When Hf4VO8 [#12] is calculated with r²SCAN+U+rVV10, the modulus of rigidity is 67 GPa and the E-modulus is 172 GPa.